Computed values

Ag₃K₃Sb₂ (I4̄3m, No. 217) by DFT (r2SCAN) -> formation enthalpy -0.26 eV atom⁻¹
MgCuZn (Imma) by DFT (r2SCAN) -> formation enthalpy -0.21 eV atom⁻¹
AlB₂LaO₆ (R3̄, No. 148) by DFT (r2SCAN) -> formation enthalpy -3.15 eV atom⁻¹
Nb₃U (P4/mmm, No. 123) by DFT-PBE -> formation enthalpy 0.22 eV atom⁻¹
As₃MoNa₃Rh₂ (P2₁/m, No. 11) by DFT (r2SCAN) -> formation enthalpy -0.53 eV atom⁻¹
Cl₆CoTc (R3̄, No. 148) by r²SCAN+U -> formation enthalpy -0.96 eV atom⁻¹
F₆FeKPd (P4mm, No. 99) by hybrid DFT (HSE06) -> formation enthalpy -2.28 eV atom⁻¹
Pb2ScPaO6 (R3) by DFT (r2SCAN) -> formation enthalpy -2.77 eV atom⁻¹
Br₃CrTeV (Pmm2, No. 25) by r²SCAN+U+rVV10 -> formation enthalpy -0.80 eV atom⁻¹
CsCd2Se3 (Cm), no spin by r²SCAN+rVV10 -> formation enthalpy -0.85 eV atom⁻¹
LiBaMg3 (C2) by DFT (r2SCAN) -> formation enthalpy -0.05 eV atom⁻¹
boron oxide (P3₁21, No. 152) by r²SCAN+rVV10 -> formation enthalpy -2.51 eV atom⁻¹ [experiment: B2O3 (amorphous): formation enthalpy -1254.5 kJ/mol, or -2.6005 eV/atom (298 K)]